Within B2GP-PLYP-D3(BJ)//ωB97X-D3(BJ), the gas-phase dissociative electron attachment e⁻ + MoO2(NMe2) → MoO(NMe2) + O⁻ (remark: not checked against measurements) is found to have a reaction threshold energy from thermochemistry at 0 K of 5.51 eV.

the gas-phase dissociative electron attachment e⁻ + In(NMe2) → In + NMe2⁻ was studied in PBE0-D3(BJ)//ωB97X-D3(BJ) (remark: not checked against measurements), where its reaction threshold energy from thermochemistry at 0 K equals 1.96 eV.

the gas-phase dissociative electron attachment e⁻ + SbOBr → SbBr + O⁻ was studied in r2SCAN-D4//ωB97X-D3(BJ) (remark: not checked against measurements), where its reaction threshold energy from thermochemistry at 0 K equals 2.98 eV.

Within r2SCAN-D4//ωB97X-D3(BJ), the gas-phase dissociative ionization e⁻ + MoBr(CO)4 → MoBr(CO)3⁺ + CO + 2 e⁻ (remark: not checked against measurements) is found to have a reaction threshold energy from thermochemistry at 0 K of 9.66 eV.

the gas-phase ion-pair formation e⁻ + MoO(OMe)2 → MoO(OMe)⁻ + OCH3⁺ (rearranged) + e⁻ was studied in r2SCAN-D4//ωB97X-D3(BJ) (remark: not checked against measurements; a ground state's spin is unsure), where its reaction threshold energy from thermochemistry at 0 K equals 10.32 eV.

the RuCl2(CO)⁻ + CO⁺ ion-pair channel of gas-phase RuCl2(CO)2 under electron impact was studied in PBE0-D3(BJ)//ωB97X-D3(BJ) (remark: not checked against measurements), where its reaction threshold energy from thermochemistry at 0 K equals 12.60 eV.

the gas-phase ion-pair formation e⁻ + SiH3(OEt) → SiH3⁻ + OEt⁺ (rearranged) + e⁻ was studied in PBE0-D3(BJ)//ωB97X-D3(BJ) (remark: not checked against measurements), where its reaction threshold energy from thermochemistry at 0 K equals 9.48 eV.

Within ωB97M-V//ωB97X-D3(BJ), the gas-phase reaction e + CO(OH)2 → HOCO2 + H⁺ + 2e (parent molecule: carbonic acid) is found to have a reaction threshold energy from thermochemistry at 0 K of 18.14 eV.

the ZrCl2 + Br⁻ channel of DEA to gaseous ZrCl2Br was studied in r2SCAN-D4//ωB97X-D3(BJ) (remark: not checked against measurements), where its reaction threshold energy from thermochemistry at 0 K equals 1.32 eV.

the gas-phase ion-pair formation e⁻ + Zr(CH2tBu)Cl3 → Zr(CH2tBu)Cl2⁺ (rearranged) + Cl⁻ + e⁻ was studied in ωB97M-V//ωB97X-D3(BJ) (remark: not checked against measurements), where its reaction threshold energy from thermochemistry at 0 K equals 7.79 eV.

Within B2GP-PLYP-D3(BJ)//ωB97X-D3(BJ), the gas-phase dissociative electron attachment e⁻ + HfCp(OMe) → HfCp⁻ + OCH3 (remark: not checked against measurements; spin-contaminated) is found to have a reaction threshold energy from thermochemistry at 0 K of 5.09 eV.

the gas-phase dissociative ionization e⁻ + CHF2CF2CHF2 → CHF2CF2CHF⁺ + F + 2 e⁻ (parent molecule: 1,1,2,2,3,3-hexafluoropropane) was studied in B2GP-PLYP-D3(BJ)//ωB97X-D3(BJ) (remark: this method's mean absolute error is over its lab check's limit), where its reaction threshold energy from thermochemistry at 0 K equals 14.16 eV.

Within PBE0-D3(BJ)//ωB97X-D3(BJ), the CH2BrCH2 + H⁻ channel of DEA to gaseous C2H5Br (parent molecule: bromoethane) (remark: not checked against measurements) is found to have a reaction threshold energy from thermochemistry at 0 K of 3.47 eV.

the gas-phase dissociative electron attachment e⁻ + Sc(NH2)2 → Sc(NH2) + NH2⁻ was studied in r2SCAN-D4//ωB97X-D3(BJ) (remark: not checked against measurements), where its reaction threshold energy from thermochemistry at 0 K equals 3.38 eV.

Within ωB97M-V//ωB97X-D3(BJ), the gas-phase dissociative ionization e⁻ + SiEt(NMe2)3 → Si(NMe2)3 + C2H5⁺ + 2 e⁻ (remark: not checked against measurements) is found to have a reaction threshold energy from thermochemistry at 0 K of 11.83 eV.

the gas-phase dissociative ionization e⁻ + CHF2CF2CH2F → CHF2CFCH2F⁺ + F + 2 e⁻ (parent molecule: 1,1,2,2,3-pentafluoropropane) was studied in PBE0-D3(BJ)//ωB97X-D3(BJ), where its reaction threshold energy from thermochemistry at 0 K equals 13.57 eV.

Within r2SCAN-D4//ωB97X-D3(BJ), the SiH3⁻ + OAc channel of dissociative attachment to SiH3(OAc) in the gas phase (remark: not checked against measurements) is found to have a reaction threshold energy from thermochemistry at 0 K of 3.09 eV.

Within PBE0-D3(BJ)//ωB97X-D3(BJ), the gas-phase dissociative electron attachment e⁻ + SiCl2(NMe2) → SiCl(NMe2) + Cl⁻ (remark: not checked against measurements) is found to have a reaction threshold energy from thermochemistry at 0 K of -0.69 eV.

Within ωB97M-V//ωB97X-D3(BJ), the gas-phase dissociative electron attachment e⁻ + Mo(PMe3)2 → Mo(PMe3)⁻ + PMe3 (remark: not checked against measurements) is found to have a reaction threshold energy from thermochemistry at 0 K of 0.90 eV.

the gas-phase ion-pair formation e⁻ + Fe(C4H6)(CO)3 → Fe(CO)3⁻ + 1,3-C4H6⁺ + e⁻ (ligand: butadiene) was studied in B2GP-PLYP-D3(BJ)//ωB97X-D3(BJ) (remark: not checked against measurements; the double hybrid and the other functionals disagree; a ground state's spin is unsure; spin-contaminated), where its reaction threshold energy from thermochemistry at 0 K equals 10.91 eV.

Within r2SCAN-D4//ωB97X-D3(BJ), the gas-phase dissociative ionization e⁻ + 1,3,5-C6H3F3 → C6H2F3⁺ (SMILES Fc1[c]c(F)cc(F)c1) + H + 2 e⁻ (parent molecule: 1,3,5-trifluorobenzene) is found to have a reaction threshold energy from thermochemistry at 0 K of 14.16 eV.

Within B2GP-PLYP-D3(BJ)//ωB97X-D3(BJ), the EI fragmentation of gaseous In(NH3) to In⁺ (In(NH3) + e⁻ → In⁺ + NH3 + 2e⁻) (remark: not checked against measurements) is found to have a reaction threshold energy from thermochemistry at 0 K of 6.00 eV.

Within PBE0-D3(BJ)//ωB97X-D3(BJ), the gas-phase ion-pair formation e⁻ + InBrI → InBr⁺ + I⁻ + e⁻ (remark: not checked against measurements) is found to have a reaction threshold energy from thermochemistry at 0 K of 7.20 eV.

the gas-phase reaction e + CFBr2I → CFBr2 + I⁺ + 2e was studied in CCSD(T)//ωB97X-D3(BJ), where its reaction threshold energy from thermochemistry at 0 K equals 12.10 eV.